RbTaCl6 [C2/m] / r²SCAN (remark: doubtful) / effective mass of electrons 1.83 m_e
Pb₅SiO₈ [P1̄] / r²SCAN+rVV10 (remark: doubtful) / effective mass of electrons 1.40 m_e
Zr3GeO8 [I-42m], at 1.5 GPa / WC / effective mass of electrons 1.25 m_e
GaBiTe₂ [R3̄m] / r²SCAN (remark: doubtful: the gap is so narrow that the bands may be inverted) / effective mass of electrons 0.16 m_e
Li2O [Pnma], -0.75% uniaxial strain along [001] / PBEsol+D3(BJ) (remark: doubtful: the differences between the cells may be largely numerical noise or rounding) / effective mass of electrons 0.76 m_e
C₃Se₈ [P1̄] / rev-vdW-DF2 / effective mass of electrons 1.46 m_e
C₃H₉Br₂ISe [C2/c] / BEEF-vdW (remark: doubtful) / effective mass of electrons 3.81 m_e
Li₂BeSnSe₄ [I4̄], at 1 GPa / GGA-PBEsol / effective mass of electrons 0.29 m_e
Be2BO3H [R-3c], -1.5% biaxial strain in the (0001) plane / r²SCAN+rVV10 / effective mass of electrons 1.25 m_e
Pb₅STe₄ [R3̄m] / vdW-DF-cx (remark: doubtful) / effective mass of electrons 0.14 m_e
KAuS₂ [Cmcm] / HSE / effective mass of electrons 0.53 m_e
Mg₂MnCdSeTe₃ [Pm], on the lattice of Mg2CdHgSeTe3 / r²SCAN / effective mass of electrons 0.17 m_e
B3Al4As6P [Imm2] / r²SCAN / effective mass of electrons 0.35 m_e
Sr2BiSbO4BrCl [Pm], at 4 GPa / GGA-PBEsol / effective mass of electrons 0.73 m_e
Cd₃BeS₂Te₂ [Pm], -1.5% biaxial strain in the (001) plane / GGA-PBEsol / effective mass of electrons 0.12 m_e
C₁₄H₆Mn₂O₆ [P1̄] / HSE06+D3 (remark: doubtful) / effective mass of electrons 5.70 m_e